HSE06 hybrid DFT run on CuSbS3 (space group Cc) finished: calculated bandgap energy = 0.80 eV